Relaxed structures from a DFT study of these cases:
- HfCl4 adsorbed on a full inhibitor layer of 3-hexyne (bound by hexyne + H* → C6H11*; 3.1 per nm²) on TiN(111), with a full layer of O in the places of the next N, and H on one O in three
- the reaction O-H* + HfCl4 → O-HfCl3* + HCl at a full inhibitor layer of 3-hexyne (bound by hexyne + H* → C6H11*; 3.1 per nm²) on TiN(111), with a full layer of O in the places of the next N, and H on one O in three
- the reaction O-[C6H11]* + HfCl4 → O-HfCl3* + [C6H11]Cl at a full inhibitor layer of 3-hexyne (bound by hexyne + H* → C6H11*; 3.1 per nm²) on TiN(111), with a full layer of O in the places of the next N, and H on one O in three
- HfCl4 adsorbed on a full inhibitor layer of 3-hexyne (bound by hexyne + H* → C6H11*; 3.1 per nm²), less one molecule per cell, on TiN(111), with a full layer of O in the places of the next N, and H on one O in three
- the reaction O-H* + HfCl4 → O-HfCl3* + HCl at a full inhibitor layer of 3-hexyne (bound by hexyne + H* → C6H11*; 3.1 per nm²), less one molecule per cell, on TiN(111), with a full layer of O in the places of the next N, and H on one O in three
- the reaction O-[C6H11]* + HfCl4 → O-HfCl3* + [C6H11]Cl at a full inhibitor layer of 3-hexyne (bound by hexyne + H* → C6H11*; 3.1 per nm²), less one molecule per cell, on TiN(111), with a full layer of O in the places of the next N, and H on one O in three

They can include metastable forms and reference structures, such as a clean host or a free molecule. Learned potentials proposed many of the starting structures, and made any amorphous part.

A slab (C24Cl4H47HfN63O42Ti84), relaxed in r2SCAN+rVV10 with the first 84 atoms held:
265
Lattice="13.6884 0 0 -6.8442 11.8545 0 0 0 30" pbc="T T F"
O 4.563 0 6
O 1.629 0.565 6
O 12.385 1.129 6
O 9.452 1.694 6
O 6.518 2.258 6
O 3.585 2.823 6
O 0.652 3.387 6
O -2.281 3.952 6
O 8.474 4.516 6
O 5.541 5.081 6
O 2.607 5.645 6
O -0.326 6.21 6
O -3.259 6.774 6
O 7.496 7.339 6
O 4.563 7.903 6
O 1.63 8.467 6
O -1.304 9.032 6
O -4.237 9.597 6
O 6.518 10.161 6
O 3.585 10.726 6
O 0.652 11.29 6
Ti 9.126 0 6.95
Ti 6.192 0.565 6.95
Ti 3.259 1.129 6.95
Ti 0.326 1.694 6.95
Ti 11.081 2.258 6.95
Ti 8.148 2.823 6.95
Ti 5.215 3.387 6.95
Ti 2.281 3.952 6.95
Ti -0.652 4.516 6.95
Ti 10.103 5.081 6.95
Ti 7.17 5.645 6.95
Ti 4.237 6.21 6.95
Ti 1.304 6.774 6.95
Ti -1.63 7.339 6.95
Ti -4.563 7.903 6.95
Ti 6.192 8.467 6.95
Ti 3.259 9.032 6.95
Ti 0.326 9.597 6.95
Ti -2.607 10.161 6.95
Ti -5.541 10.726 6.95
Ti 5.215 11.29 6.95
N 0 0 8.169
N 10.755 0.565 8.169
N 7.822 1.129 8.169
N 4.889 1.694 8.169
N 1.956 2.258 8.169
N -0.978 2.823 8.169
N 9.777 3.387 8.169
N 6.844 3.952 8.169
N 3.911 4.516 8.169
N 0.978 5.081 8.169
N -1.956 5.645 8.169
N 8.8 6.21 8.169
N 5.866 6.774 8.169
N 2.933 7.339 8.169
N 0 7.903 8.169
N -2.933 8.467 8.169
N 7.822 9.032 8.169
N 4.889 9.597 8.169
N 1.956 10.161 8.169
N -0.978 10.726 8.169
N -3.911 11.29 8.169
Ti 4.563 0 9.389
Ti 1.629 0.565 9.389
Ti 12.385 1.129 9.389
Ti 9.452 1.694 9.389
Ti 6.518 2.258 9.389
Ti 3.585 2.823 9.389
Ti 0.652 3.387 9.389
Ti -2.281 3.952 9.389
Ti 8.474 4.516 9.389
Ti 5.541 5.081 9.389
Ti 2.607 5.645 9.389
Ti -0.326 6.21 9.389
Ti -3.259 6.774 9.389
Ti 7.496 7.339 9.389
Ti 4.563 7.903 9.389
Ti 1.63 8.467 9.389
Ti -1.304 9.032 9.389
Ti -4.237 9.597 9.389
Ti 6.518 10.161 9.389
Ti 3.585 10.726 9.389
Ti 0.652 11.29 9.389
N 9.128 0.006 10.614
N 6.191 0.563 10.616
N 3.26 1.129 10.616
N 0.324 1.693 10.614
N 11.081 2.255 10.612
N 8.152 2.813 10.615
N 5.221 3.379 10.604
N 2.286 3.951 10.614
N -0.651 4.515 10.611
N 10.103 5.082 10.61
N 7.17 5.647 10.614
N 4.235 6.207 10.611
N 1.309 6.777 10.613
N -1.623 7.338 10.607
N -4.562 7.901 10.61
N 6.191 8.475 10.613
N 3.261 9.035 10.619
N 0.328 9.599 10.615
N -2.606 10.16 10.615
N -5.531 10.72 10.611
N 5.217 11.289 10.618
Ti 10.758 0.548 11.834
Ti 7.811 1.123 11.843
Ti 1.954 2.252 11.828
Ti -0.976 2.83 11.842
Ti 9.777 3.391 11.846
Ti 6.855 3.941 11.816
Ti 3.926 4.497 11.831
Ti 0.978 5.073 11.829
Ti -1.96 5.646 11.803
Ti 8.805 6.199 11.849
Ti 5.868 6.795 11.827
Ti 2.958 7.343 11.841
Ti -0.007 7.902 11.841
Ti -2.924 8.459 11.844
Ti 7.816 9.024 11.85
Ti 1.951 10.182 11.847
Ti -0.974 10.73 11.832
Ti -3.898 11.294 11.848
Ti -6.818 11.851 11.831
Ti 4.892 1.694 11.866
Ti 4.89 9.596 11.857
N 8.488 4.513 13.041
N 5.53 5.077 13.03
N 1.635 0.567 13.075
N 12.374 1.129 13.054
N 9.444 1.698 13.08
N 6.529 2.272 13.079
N 3.58 2.836 13.056
N 0.67 3.375 13.066
N -2.272 3.935 13.054
N 2.601 5.65 13.053
N -0.324 6.203 13.057
N -3.254 6.769 13.065
N 7.508 7.352 13.057
N 4.581 7.899 13.095
N 1.632 8.453 13.056
N -1.288 9.032 13.055
N -4.236 9.606 13.055
N 6.503 10.141 13.077
N 3.592 10.715 13.072
N 0.65 11.298 13.084
N -2.283 11.845 13.069
Ti 7.148 5.64 14.135
Ti 6.152 0.579 14.224
Ti 3.285 1.171 14.214
Ti -0.629 4.491 14.233
Ti 10.133 5.041 14.21
Ti -1.626 7.354 14.242
Ti -2.591 10.096 14.222
Ti -5.608 10.697 14.238
Ti 0.279 1.675 14.258
Ti 11.066 2.255 14.34
Ti 8.155 2.907 14.263
Ti 5.199 3.357 14.284
Ti 2.31 3.989 14.263
Ti 4.208 6.211 14.278
Ti 1.295 6.776 14.339
Ti -4.549 7.971 14.261
Ti 6.221 8.416 14.302
Ti 3.23 9.029 14.26
Ti 0.366 9.574 14.256
Ti 5.22 11.316 14.261
Ti 2.333 11.801 14.262
O 0.016 0.001 15.215
O 10.752 0.572 15.25
O 4.879 1.703 15.238
O -0.982 2.804 15.221
O 9.792 3.386 15.241
O 3.964 4.523 15.244
O 0.975 5.1 15.213
O 2.92 7.316 15.224
O 0.007 7.878 15.226
O -2.933 8.458 15.233
O 7.842 9.036 15.245
O 8.816 6.198 15.343
O 1.943 10.169 15.252
O -3.874 11.275 15.349
O 7.833 1.148 15.386
O 6.778 4.078 15.366
O 5.883 6.622 15.363
O 1.926 2.258 15.508
O -1.941 5.623 15.498
O 4.878 9.615 15.512
O -0.984 10.72 15.493
H 8.88 6.053 16.316
H -3.837 11.403 16.314
H 7.807 1.136 16.355
H -1.417 8.646 16.849
H 1.381 0.212 16.947
C 2.001 2.191 16.938
H -0.334 4.197 16.914
C -1.905 5.642 16.927
C 4.816 9.705 16.948
C -0.99 10.715 16.917
H 1.719 4.249 16.987
H 3.043 8.65 16.979
H 6.794 10.484 16.973
H 5.846 0.959 17.063
Hf 6.251 5.325 17.143
H -3.169 7.315 17.124
H 12.213 0.667 17.227
H 1.105 9.079 17.341
H 11.218 2.918 17.36
H 3.325 3.769 17.39
C 1.805 1.013 17.54
C 5.893 0.013 17.588
C 2.282 3.511 17.558
C -1.087 4.581 17.592
C -2.576 6.56 17.624
C 3.778 9.167 17.577
C -1.028 9.365 17.557
C 5.921 10.449 17.617
Cl 8.449 4.512 17.899
Cl 7.223 7.398 17.927
C -1.906 3.414 18.148
Cl 4.204 6.142 18.069
C 0.327 8.894 18.078
C 5.502 11.846 18.07
Cl 5.548 3.246 18.169
H 0.309 7.821 18.283
H -0.537 5.059 18.408
H -1.747 9.398 18.38
H 6.218 9.856 18.478
H -3.475 10.827 18.489
H -1.239 2.681 18.602
H 4.557 11.809 18.617
H 13.097 0.422 18.731
H -5.171 10.393 18.743
H 11.064 3.743 18.898
C 2.103 0.665 18.972
H 7.648 1.575 19.016
C 1.942 3.693 19.034
H 0.6 9.419 18.993
H 1.365 11.747 19.045
C 6.046 0.105 19.073
C -2.465 6.656 19.122
C 3.467 9.186 19.051
C -4.365 11.045 19.089
H 1.873 4.761 19.241
H 2.785 8.35 19.219
H 2.926 1.277 19.34
H 0.989 3.232 19.295
H -3.693 8.437 19.3
H 2.872 10.085 19.264
C 7.458 0.584 19.435
H -1.492 7.107 19.363
H 5.323 0.826 19.464
H 1.25 0.869 19.627
H -2.44 5.66 19.567
H -1.001 11.001 19.553
H 2.716 3.296 19.688
H 9.163 6.949 19.714
C -3.571 7.465 19.782
H 5.281 8.276 19.828
C 4.588 9.077 20.083
H -4.135 10.776 20.121
H 5.149 10.004 20.203
H 7.582 0.652 20.517
H -3.342 7.635 20.836
H 4.147 8.843 21.055

A slab (C24Cl4H47HfN63O42Ti84), relaxed in r2SCAN+rVV10 with the first 84 atoms held:
265
Lattice="13.6884 0 0 -6.8442 11.8545 0 0 0 30" pbc="T T F"
O 4.563 0 6
O 1.629 0.565 6
O 12.385 1.129 6
O 9.452 1.694 6
O 6.518 2.258 6
O 3.585 2.823 6
O 0.652 3.387 6
O -2.281 3.952 6
O 8.474 4.516 6
O 5.541 5.081 6
O 2.607 5.645 6
O -0.326 6.21 6
O -3.259 6.774 6
O 7.496 7.339 6
O 4.563 7.903 6
O 1.63 8.467 6
O -1.304 9.032 6
O -4.237 9.597 6
O 6.518 10.161 6
O 3.585 10.726 6
O 0.652 11.29 6
Ti 9.126 0 6.95
Ti 6.192 0.565 6.95
Ti 3.259 1.129 6.95
Ti 0.326 1.694 6.95
Ti 11.081 2.258 6.95
Ti 8.148 2.823 6.95
Ti 5.215 3.387 6.95
Ti 2.281 3.952 6.95
Ti -0.652 4.516 6.95
Ti 10.103 5.081 6.95
Ti 7.17 5.645 6.95
Ti 4.237 6.21 6.95
Ti 1.304 6.774 6.95
Ti -1.63 7.339 6.95
Ti -4.563 7.903 6.95
Ti 6.192 8.467 6.95
Ti 3.259 9.032 6.95
Ti 0.326 9.597 6.95
Ti -2.607 10.161 6.95
Ti -5.541 10.726 6.95
Ti 5.215 11.29 6.95
N 0 0 8.169
N 10.755 0.565 8.169
N 7.822 1.129 8.169
N 4.889 1.694 8.169
N 1.956 2.258 8.169
N -0.978 2.823 8.169
N 9.777 3.387 8.169
N 6.844 3.952 8.169
N 3.911 4.516 8.169
N 0.978 5.081 8.169
N -1.956 5.645 8.169
N 8.8 6.21 8.169
N 5.866 6.774 8.169
N 2.933 7.339 8.169
N 0 7.903 8.169
N -2.933 8.467 8.169
N 7.822 9.032 8.169
N 4.889 9.597 8.169
N 1.956 10.161 8.169
N -0.978 10.726 8.169
N -3.911 11.29 8.169
Ti 4.563 0 9.389
Ti 1.629 0.565 9.389
Ti 12.385 1.129 9.389
Ti 9.452 1.694 9.389
Ti 6.518 2.258 9.389
Ti 3.585 2.823 9.389
Ti 0.652 3.387 9.389
Ti -2.281 3.952 9.389
Ti 8.474 4.516 9.389
Ti 5.541 5.081 9.389
Ti 2.607 5.645 9.389
Ti -0.326 6.21 9.389
Ti -3.259 6.774 9.389
Ti 7.496 7.339 9.389
Ti 4.563 7.903 9.389
Ti 1.63 8.467 9.389
Ti -1.304 9.032 9.389
Ti -4.237 9.597 9.389
Ti 6.518 10.161 9.389
Ti 3.585 10.726 9.389
Ti 0.652 11.29 9.389
N 9.128 0.007 10.613
N 6.189 0.563 10.619
N 3.258 1.134 10.615
N 0.33 1.693 10.617
N 11.083 2.256 10.616
N 8.152 2.816 10.615
N 5.221 3.379 10.606
N 2.282 3.949 10.616
N -0.645 4.51 10.617
N 10.105 5.08 10.61
N 7.172 5.646 10.608
N 4.231 6.204 10.607
N 1.305 6.775 10.612
N -1.626 7.333 10.612
N -4.561 7.902 10.606
N 6.193 8.476 10.611
N 3.259 9.035 10.617
N 0.327 9.597 10.615
N -2.605 10.162 10.615
N -5.532 10.727 10.611
N 5.217 11.291 10.614
Ti 0.017 0 11.843
Ti 10.761 0.548 11.836
Ti 7.815 1.124 11.843
Ti 1.962 2.255 11.846
Ti -0.975 2.822 11.842
Ti 9.782 3.387 11.848
Ti 6.85 3.949 11.815
Ti 3.917 4.495 11.826
Ti 0.984 5.073 11.847
Ti -1.947 5.631 11.802
Ti 8.81 6.202 11.842
Ti 5.859 6.789 11.806
Ti 2.952 7.34 11.834
Ti -0.011 7.898 11.846
Ti -2.92 8.471 11.829
Ti 7.821 9.037 11.833
Ti 1.951 10.185 11.844
Ti -0.972 10.728 11.836
Ti -3.895 11.301 11.837
Ti 4.884 1.695 11.872
Ti 4.89 9.602 11.85
N 8.485 4.513 13.034
N 5.543 5.084 13.027
N 2.596 5.645 13.05
N 7.504 7.356 13.036
N 1.636 0.563 13.08
N 12.375 1.132 13.063
N 9.443 1.7 13.078
N 6.537 2.26 13.071
N 3.58 2.838 13.063
N 0.676 3.376 13.086
N -2.275 3.959 13.075
N -0.322 6.198 13.069
N -3.248 6.768 13.057
N 4.574 7.913 13.067
N 1.627 8.452 13.056
N -1.289 9.028 13.059
N -4.237 9.589 13.056
N 6.5 10.144 13.074
N 3.594 10.715 13.072
N 0.64 11.293 13.082
N -2.286 11.842 13.072
Ti 6.148 0.575 14.24
Ti 3.292 1.165 14.22
Ti 5.209 3.346 14.237
Ti 7.211 5.659 14.172
Ti 4.209 6.225 14.201
Ti -1.629 7.35 14.24
Ti -2.597 10.091 14.216
Ti -5.608 10.697 14.229
Ti 2.313 11.809 14.23
Ti 0.272 1.671 14.274
Ti 11.074 2.269 14.307
Ti 8.146 2.916 14.273
Ti 2.338 3.989 14.282
Ti -0.62 4.486 14.253
Ti 10.068 5.062 14.269
Ti 9.118 7.904 14.316
Ti 6.217 8.416 14.273
Ti 3.219 9.025 14.254
Ti 0.365 9.576 14.267
Ti 5.214 11.327 14.268
Ti 1.299 6.771 14.351
O 4.881 1.708 15.25
O -0.975 2.804 15.236
O 0.999 5.095 15.237
O 8.799 6.222 15.204
O 2.931 7.32 15.213
O 0.008 7.878 15.23
O -2.953 8.449 15.225
O 7.842 9.023 15.241
O 1.945 10.171 15.243
O -6.835 11.839 15.231
O 10.744 0.57 15.299
O 9.781 3.381 15.258
O 5.848 6.688 15.336
O -3.877 11.27 15.348
O 7.817 1.148 15.358
O 6.782 4.068 15.362
O 4.082 4.57 15.371
O 1.93 2.226 15.523
O -1.944 5.624 15.503
O 4.87 9.583 15.496
O -0.977 10.706 15.512
H 7.948 1.118 16.331
H -3.843 11.401 16.313
H 10.166 0.715 16.838
H -1.516 8.584 16.792
C 2.013 2.101 16.937
Hf 5.666 5.209 16.891
C -2.007 5.589 16.933
H 2.893 8.879 16.949
C 4.825 9.61 16.929
H 6.87 10.214 16.925
C -1.062 10.659 16.935
H 1.299 0.14 16.963
H 2.137 4.192 16.988
H -0.257 4.362 16.952
H -3.581 6.971 17.036
H 5.875 0.892 17.151
H 11.316 2.919 17.302
H 12.495 0.435 17.484
C 1.765 0.931 17.534
H 0.904 8.753 17.506
C -1.191 9.295 17.536
C 2.423 3.356 17.624
C -1.079 4.628 17.612
C -2.905 6.329 17.585
C 3.72 9.216 17.555
C 6.035 10.156 17.616
C -1.041 11.788 17.65
H 3.513 3.376 17.667
Cl 9.376 0.913 17.898
Cl 7.303 6.481 18.021
C -1.793 3.369 18.103
Cl 3.862 6.124 18.094
C 0.075 8.778 18.212
C 5.74 11.515 18.248
Cl 5.98 3.276 18.252
H -2.001 9.332 18.267
H 6.332 9.435 18.379
H -1.076 2.624 18.455
H -0.619 5.148 18.458
H -3.681 10.652 18.473
H -0.088 7.758 18.573
H 4.808 11.491 18.808
H 11.204 3.591 18.916
H -5.365 10.38 18.911
H 6.528 11.81 18.937
C 2.087 0.615 18.969
C 1.853 3.603 19.024
C 3.434 9.205 19.033
H 0.849 3.193 19.127
C -3.13 6.242 19.065
H 0.364 9.403 19.056
C -4.483 10.979 19.141
C -1.184 11.824 19.144
H 1.802 4.676 19.201
H 9.72 5.554 19.223
H -4.234 8.109 19.156
H 2.657 8.452 19.178
H 2.961 1.186 19.281
H 2.954 10.16 19.288
H 4.918 0.737 19.382
H -1.583 10.876 19.508
H 1.28 0.915 19.645
H -2.271 5.792 19.568
H 7.308 1.289 19.676
C -3.477 7.572 19.73
H 5.126 8.032 19.738
H 2.476 3.179 19.809
H -2.599 8.213 19.826
H 0.872 11.428 19.753
C 6.927 0.303 19.935
C 4.549 8.909 20.035
H 5.234 9.745 20.176
H -4.174 10.746 20.161
H -3.875 7.405 20.732
H 6.701 0.302 21.004
H 4.1 8.695 21.007

A slab (C24Cl3H46HfN63O42Ti84), relaxed in r2SCAN+rVV10 with the first 84 atoms held:
263
Lattice="13.6884 0 0 -6.8442 11.8545 0 0 0 30" pbc="T T F"
O 4.563 0 6
O 1.629 0.565 6
O 12.385 1.129 6
O 9.452 1.694 6
O 6.518 2.258 6
O 3.585 2.823 6
O 0.652 3.387 6
O -2.281 3.952 6
O 8.474 4.516 6
O 5.541 5.081 6
O 2.607 5.645 6
O -0.326 6.21 6
O -3.259 6.774 6
O 7.496 7.339 6
O 4.563 7.903 6
O 1.63 8.467 6
O -1.304 9.032 6
O -4.237 9.597 6
O 6.518 10.161 6
O 3.585 10.726 6
O 0.652 11.29 6
Ti 9.126 0 6.95
Ti 6.192 0.565 6.95
Ti 3.259 1.129 6.95
Ti 0.326 1.694 6.95
Ti 11.081 2.258 6.95
Ti 8.148 2.823 6.95
Ti 5.215 3.387 6.95
Ti 2.281 3.952 6.95
Ti -0.652 4.516 6.95
Ti 10.103 5.081 6.95
Ti 7.17 5.645 6.95
Ti 4.237 6.21 6.95
Ti 1.304 6.774 6.95
Ti -1.63 7.339 6.95
Ti -4.563 7.903 6.95
Ti 6.192 8.467 6.95
Ti 3.259 9.032 6.95
Ti 0.326 9.597 6.95
Ti -2.607 10.161 6.95
Ti -5.541 10.726 6.95
Ti 5.215 11.29 6.95
N 0 0 8.169
N 10.755 0.565 8.169
N 7.822 1.129 8.169
N 4.889 1.694 8.169
N 1.956 2.258 8.169
N -0.978 2.823 8.169
N 9.777 3.387 8.169
N 6.844 3.952 8.169
N 3.911 4.516 8.169
N 0.978 5.081 8.169
N -1.956 5.645 8.169
N 8.8 6.21 8.169
N 5.866 6.774 8.169
N 2.933 7.339 8.169
N 0 7.903 8.169
N -2.933 8.467 8.169
N 7.822 9.032 8.169
N 4.889 9.597 8.169
N 1.956 10.161 8.169
N -0.978 10.726 8.169
N -3.911 11.29 8.169
Ti 4.563 0 9.389
Ti 1.629 0.565 9.389
Ti 12.385 1.129 9.389
Ti 9.452 1.694 9.389
Ti 6.518 2.258 9.389
Ti 3.585 2.823 9.389
Ti 0.652 3.387 9.389
Ti -2.281 3.952 9.389
Ti 8.474 4.516 9.389
Ti 5.541 5.081 9.389
Ti 2.607 5.645 9.389
Ti -0.326 6.21 9.389
Ti -3.259 6.774 9.389
Ti 7.496 7.339 9.389
Ti 4.563 7.903 9.389
Ti 1.63 8.467 9.389
Ti -1.304 9.032 9.389
Ti -4.237 9.597 9.389
Ti 6.518 10.161 9.389
Ti 3.585 10.726 9.389
Ti 0.652 11.29 9.389
N 9.128 0.007 10.614
N 6.19 0.564 10.619
N 3.259 1.134 10.615
N 0.33 1.693 10.617
N 11.082 2.256 10.616
N 8.153 2.816 10.617
N 5.221 3.38 10.606
N 2.282 3.949 10.616
N -0.646 4.51 10.617
N 10.105 5.08 10.61
N 7.171 5.646 10.608
N 4.23 6.205 10.608
N 1.305 6.774 10.612
N -1.626 7.334 10.611
N -4.562 7.901 10.606
N 6.192 8.475 10.611
N 3.259 9.035 10.618
N 0.327 9.596 10.615
N -2.606 10.161 10.613
N -5.53 10.726 10.61
N 5.216 11.291 10.615
Ti 10.759 0.549 11.837
Ti 7.814 1.122 11.843
Ti 1.961 2.257 11.845
Ti -0.975 2.824 11.839
Ti 9.782 3.39 11.848
Ti 6.851 3.948 11.819
Ti 3.917 4.496 11.828
Ti 0.983 5.071 11.849
Ti -1.947 5.634 11.8
Ti 8.809 6.201 11.842
Ti 5.858 6.789 11.808
Ti 2.95 7.341 11.836
Ti -0.011 7.896 11.846
Ti -2.921 8.47 11.829
Ti 7.82 9.039 11.834
Ti 4.89 9.6 11.85
Ti 1.948 10.185 11.844
Ti -0.974 10.729 11.834
Ti -3.894 11.3 11.837
Ti -6.824 11.852 11.837
Ti 4.886 1.697 11.872
N 8.484 4.514 13.033
N 5.543 5.084 13.029
N 7.504 7.356 13.037
N 1.637 0.564 13.077
N 12.374 1.134 13.061
N 9.442 1.698 13.085
N 6.538 2.262 13.071
N 3.58 2.839 13.062
N 0.676 3.377 13.086
N -2.277 3.953 13.076
N 2.594 5.645 13.051
N -0.324 6.197 13.07
N -3.248 6.768 13.057
N 4.574 7.914 13.068
N 1.628 8.45 13.056
N -1.29 9.027 13.056
N -4.237 9.588 13.054
N 6.5 10.145 13.072
N 3.591 10.715 13.073
N 0.649 11.296 13.086
N -2.285 11.841 13.068
Ti 6.147 0.575 14.225
Ti 3.295 1.165 14.216
Ti 5.21 3.349 14.237
Ti -0.621 4.487 14.25
Ti 7.211 5.658 14.172
Ti 4.207 6.225 14.199
Ti -1.63 7.349 14.243
Ti -2.599 10.088 14.212
Ti -5.606 10.697 14.224
Ti 0.274 1.671 14.268
Ti 11.069 2.257 14.332
Ti 8.147 2.918 14.271
Ti 2.336 3.99 14.283
Ti 10.066 5.066 14.265
Ti 9.116 7.905 14.317
Ti 6.219 8.42 14.273
Ti 3.219 9.023 14.255
Ti 0.366 9.57 14.256
Ti 5.218 11.327 14.265
Ti 2.334 11.803 14.263
Ti 1.297 6.767 14.352
O 4.884 1.709 15.248
O -0.977 2.801 15.235
O 0.994 5.092 15.243
O 8.799 6.223 15.205
O 2.928 7.318 15.216
O 0.005 7.877 15.23
O -2.951 8.45 15.229
O 7.84 9.027 15.245
O -6.83 11.844 15.225
O 10.75 0.569 15.26
O 9.784 3.386 15.26
O 5.846 6.691 15.336
O 1.94 10.166 15.252
O -3.874 11.27 15.342
O 7.829 1.144 15.384
O 6.781 4.07 15.367
O 4.082 4.573 15.377
O 1.931 2.223 15.522
O -1.95 5.619 15.504
O 4.873 9.591 15.5
O -0.988 10.702 15.496
H -3.855 11.411 16.306
H 7.801 1.106 16.351
H -1.526 8.621 16.842
C 2.028 2.091 16.931
Hf 5.66 5.221 16.885
C -2.036 5.569 16.93
C 4.831 9.629 16.931
H 6.841 10.327 16.924
C -1 10.678 16.915
H 1.327 0.124 16.968
H 2.164 4.183 16.986
H -0.338 4.266 16.967
H -3.548 7.018 17.032
H 2.951 8.772 16.969
H 5.885 0.918 17.076
H 11.232 2.849 17.302
H 12.31 0.499 17.36
H 0.964 8.735 17.406
C 1.803 0.916 17.529
C 2.423 3.345 17.63
C -1.157 4.567 17.616
C -2.907 6.341 17.581
C 3.754 9.177 17.565
C -1.117 9.328 17.552
C 6.001 10.264 17.608
C -0.942 11.824 17.599
H 3.511 3.359 17.716
Cl 7.292 6.507 18.016
C -1.919 3.336 18.113
Cl 3.859 6.102 18.12
C 0.17 8.768 18.149
C 5.634 11.64 18.166
Cl 5.998 3.292 18.255
H -1.866 9.411 18.341
H 6.318 9.596 18.408
H -1.228 2.606 18.54
H -0.688 5.069 18.467
H -0.001 7.747 18.5
H -3.555 10.673 18.461
H 13.268 0.175 18.807
H 4.719 11.587 18.758
H 11.042 3.605 18.879
H -5.243 10.359 18.866
C 2.16 0.604 18.956
C 1.798 3.586 19.008
C 3.484 9.173 19.048
H 0.514 9.367 18.992
C 6.021 0.042 19.089
H 7.755 1.356 19.124
H 0.792 3.171 19.067
C -3.145 6.256 19.059
H -4.222 8.134 19.147
C -4.377 10.974 19.118
H 1.309 11.489 19.134
H 1.737 4.658 19.187
H 9.688 5.587 19.213
H 2.722 8.408 19.209
H 3.033 1.19 19.252
H 2.993 10.119 19.313
C 7.455 0.382 19.514
H 5.351 0.82 19.465
H 1.359 0.883 19.65
H -2.299 5.787 19.567
H -1.129 10.956 19.553
C -3.466 7.593 19.719
H 5.227 8.057 19.719
H 2.389 3.158 19.815
H -2.579 8.223 19.799
C 4.619 8.905 20.036
H -4.082 10.736 20.141
H 5.27 9.768 20.181
H 7.544 0.417 20.601
H -3.857 7.439 20.726
H 4.19 8.661 21.009
